{"formula": "hexagonal Ta₃SnPb₂Se₆", "sg": "P6̄2m", "xc": "PET-MAD-S 1.6 (machine-learned potential)", "bulk modulus [GPa]": 56}
{"formula": "tetragonal ordered Sc₀.₈Al₀.₂N", "sg": "I4/m", "xc": "PET-OMAD-S (machine-learned potential)", "bulk modulus [GPa]": 209}
{"formula": "Sr6SnSiO2", "sg": "Fm-3m", "xc": "PBEsol+D3(BJ)", "bulk modulus [GPa]": 57}
{"formula": "cubic TiMnNiAl", "sg": "F4̄3m", "xc": "PBEsol", "bulk modulus [GPa]": 188}